First-principles data

[r2SCAN] Ag/Co interface: γ_int = 1.13 J/m², work of separation W_sep = 2.19 J/m²
[r2SCAN] Na on AlGaAs2(001): specific interfacial energy = -0.586 J/m²
[r2SCAN] Pt on a CdSe (000-1) substrate: specific interfacial energy = 0.778 J/m²
[r2SCAN] CoSi2 on GaP(110): specific interfacial energy = 1.42 J/m²
[r2SCAN] CaSi on a Cd2SeTe (110) substrate: specific interfacial energy = -1.20 J/m²
[r2SCAN] Ti on BP(110): specific interfacial energy = -0.204 J/m²
[r2SCAN] Eu on a ZnS (001) substrate: specific interfacial energy = -5.93 J/m²
[r2SCAN] IrGe on a CdSe (0001) substrate: specific interfacial energy = 0.997 J/m²
[r2SCAN] RhGe on In2AsP(110): specific interfacial energy = 0.593 J/m²
[r2SCAN] Pt2Ge on a ZnS (001) substrate: specific interfacial energy = 1.11 J/m²
[r2SCAN] Ni2Si on Ge(111): specific interfacial energy = 1.04 J/m²
[r2SCAN] NbSi2 on Ge(110): specific interfacial energy = 1.28 J/m²
[r2SCAN] Bi on a Si (110) substrate: specific interfacial energy = 0.643 J/m²
[r2SCAN] Eu on an InP (110) substrate: specific interfacial energy = -3.00 J/m²
[r2SCAN] Ag on an InGaAs2 (110) substrate: specific interfacial energy = 0.719 J/m²
[r2SCAN] Pt2Ge on a BeTe (001) substrate: specific interfacial energy = 0.623 J/m²